First-principles data

Compound & Theory & Formation energy [eV/atom] \\
\hline
cadmoindite (cadmium thioindate) & r2SCANh & -0.8 \\